Sc$_3$HfFePd$_3$Sb$_4$(01$\bar{1}$2) surface (R3m, #160)
functional: r2SCAN+rVV10
γ$_{surf}$: 1.56 J m-2

wurtzite mercury(II) selenide(10$\bar{1}$0) surface
functional: r2SCAN+rVV10
γ$_{surf}$: 0.27 J m-2

Y$_4$Mn$_3$Al$_5$(10$\bar{1}$2) surface (P$\bar{6}$m2, #187)
functional: r2SCAN meta-GGA
γ$_{surf}$: 1.34 J m-2

MgHfSe$_3$(0001) surface (R$\bar{3}$, #148)
functional: r2SCAN+rVV10
γ$_{surf}$: 0.20 J m-2

Cu$_2$NiO$_3$(10$\bar{1}$) surface (C2/m, #12)
functional: r2SCAN+U
γ$_{surf}$: 0.58 J m-2

Mn$_2$Fe$_2$AlB$_4$(101) surface (Immm, #71)
functional: r2SCAN meta-GGA
γ$_{surf}$: 2.21 J m-2

BeZnP$_2$(130) surface (Cmcm, #63)
functional: r2SCAN meta-GGA
γ$_{surf}$: 0.59 J m-2

copper disulphide(100) surface (C2/m, #12)
functional: r2SCAN+rVV10
γ$_{surf}$: 0.37 J m-2

Zn$_2$InAlSeS$_4$(0001) surface (R3m, #160)
functional: r2SCAN+rVV10
remark: may be polar
γ$_{surf}$: 0.60 J m-2

pyrochlore gadolinium hafnate(110) surface
functional: r2SCAN meta-GGA
γ$_{surf}$: 1.46 J m-2

Ti$_2$VAl(010) surface (Cmcm, #63)
functional: r2SCAN meta-GGA
γ$_{surf}$: 2.07 J m-2

Mn$_3$Ir(10$\bar{1}$0) surface (P6$_3$/mmc, #194)
functional: r2SCAN meta-GGA
γ$_{surf}$: 1.75 J m-2

Cs$_8$CrO$_5$(N$_3$)$_3$F(001) surface (P1, #1), spin-restricted
functional: r2SCAN+rVV10
remark: perhaps lowered by a distortion
γ$_{surf}$: 0.30 J m-2

FeNiSbAs(001) surface (P2$_1$/m, #11)
functional: r2SCAN meta-GGA
γ$_{surf}$: 0.76 J m-2

Sr$_2$Ag$_2$BiAs(120) surface (Pmmn, #59)
functional: r2SCAN+rVV10
γ$_{surf}$: 0.79 J m-2

LiNbO3-type FeInO$_3$(10$\bar{1}$4) surface
functional: r2SCAN meta-GGA
γ$_{surf}$: 1.38 J m-2

MgZnTe2 (Pna21), (320) surface
functional: r2SCAN meta-GGA
γ$_{surf}$: 0.31 J m-2

Fr$_2$RbScF$_6$(100) surface (Fm$\bar{3}$m, #225)
functional: r2SCAN meta-GGA
γ$_{surf}$: 0.33 J m-2

Cr$_3$GaC(010) surface (Cmcm, #63)
functional: r2SCAN meta-GGA
γ$_{surf}$: 2.11 J m-2

Mn$_2$Fe$_3$Al$_3$(010) surface (Immm, #71)
functional: r2SCAN meta-GGA
γ$_{surf}$: 1.93 J m-2

KLi$_4$Ba$_3$H$_{11}$(010) surface (P2$_1$2$_1$2$_1$, #19)
functional: r2SCAN meta-GGA
γ$_{surf}$: 0.51 J m-2

full-Heusler Fe$_2$TiGe(111) surface, spin-restricted
functional: r2SCAN meta-GGA
remark: may be polar
γ$_{surf}$: 3.20 J m-2

ammonium trifluorocuprate(II) (Fdd2, #43), (110)-oriented surface
functional: r2SCAN+rVV10
γ$_{surf}$: 0.38 J m-2

Ag$_3$CuTeS(100) surface (I4$_1$md, #109)
functional: r2SCAN+rVV10
γ$_{surf}$: 0.39 J m-2